Calculated properties

With HSE06, we obtain for a neutral vacancy on the sulfur sublattice in monoclinic H₂O₅SZn in C2/c (36-atom supercell) a calculated occupied-unoccupied gap of 2.922 eV, a cell spin magnetic moment of 6 μB and a maximum atom-resolved spin moment of 1.328 μB.
Calculations on a neutral vacancy on the tin sublattice (site 1 of 3) in monoclinic ordered Sn₀.₃Ge₀.₁Si₀.₆ in Cm (30-atom supercell) with vdW-DF2 yield a calculated occupied-unoccupied gap of 0.000 eV.
Calculations on a neutral vacancy on the sulfur sublattice in orthorhombic GaIrS in Pmn2₁ (24-atom supercell) with PBEsol yield a calculated occupied-unoccupied gap of 0.139 eV.
With LDA, we obtain for triclinic AlAsCa₂Ge in P-1 (remark: doubtful: the k-points may have missed a band edge, or a crossing of bands) a calculated occupied-unoccupied gap of 0.108 eV.
With rVV10, we obtain for antimony on the tin site in tetragonal Pb₃Se₂SnTe₂ in P4mm (site fraction 1/4) a calculated occupied-unoccupied gap of 0.000 eV.
With optB88-vdW, we obtain for lead on the silicon site (site 5 of 5) in monoclinic ordered Si₀.₅Ge₀.₁Sn₀.₄ in C2 (site fraction 1/15) a calculated occupied-unoccupied gap of 0.045 eV.
Calculations on rhombohedral As₄Ga₇P₂Sb in R3m with PBEsol (remark: doubtful: it relaxed to a cell whose proportions differ from the given one's by over 8%) yield a calculated occupied-unoccupied gap of 0.000 eV.
With HSE06, we obtain for tin on the tungsten site in 2H-Te₂W (site fraction 1/8) a calculated occupied-unoccupied gap of 0.000 eV.
With CAM-B3LYP, we obtain for copper on the germanium site (site 2 of 2) in monoclinic ordered GeSb₂S₁.₅Te₂.₅ in Cm (site fraction 1/6) (remark: doubtful) a calculated occupied-unoccupied gap of 0.000 eV, a cell spin magnetic moment of 0.500 μB and a maximum atom-resolved spin moment of 0.049 μB.
With HSE06, we obtain for V substituting for La in rhombohedral LaAlO3 in R-3c (1 in 8) a calculated occupied-unoccupied gap of 4.231 eV, a cell spin magnetic moment of 2 μB and a maximum atom-resolved spin moment of 1.652 μB.
With HSE06, we obtain for selenium on the tellurium site in tetragonal BiLaTe in P4/nmm (site fraction 1/8) a calculated occupied-unoccupied gap of 0.000 eV.
Calculations on monoclinic Cl₄CrLi₂ in C2/c with HSE06 (remark: not the ground state) yield a calculated occupied-unoccupied gap of 3.224 eV and a maximum atom-resolved spin moment of 3.616 μB.